Computed values

Crystal & Space group & System & Method & Result \\
\hline
ordered InTe$_{0.375}$Se$_{0.375}$S$_{0.25}$ & P3m1 & [1-100] axis strained uniaxially by +2.4% & PBE+D3(BJ) & average lateral strain -0.629 % \\
LiAsSe$_2$ & C2/m & - & PET-OMAD-S (machine-learned potential) & lowest zone-center optical phonon frequency (negative if imaginary) 60.87 cm-1 \\